Simulation summary

AlGaPSb in R3m, no. 160 by PET-OMat-S (machine-learned potential) -> Voigt–Reuss–Hill shear modulus 30.98 GPa, Young's modulus (Voigt–Reuss–Hill average) 78.48 GPa, C11 97.94 GPa, C12 33.12 GPa, C13 31.28 GPa, C33 118.3 GPa
Ge3Mg4N8Si in P1, no. 1 by PET-OMat-S (machine-learned potential) -> Voigt–Reuss–Hill shear modulus 90.16 GPa, Young's modulus (Voigt–Reuss–Hill average) 225.3 GPa, maximum zone-centre phonon frequency ω_max of the modelled cell 819.9 cm-1, alloy formation enthalpy from the Pna21 parent compounds MgGeN2 and MgSiN2 3.883 meV atom⁻¹, isotropic Poisson ratio (VRH) 0.249, longitudinal sound velocity vl (polycrystalline) 8.199 km s⁻¹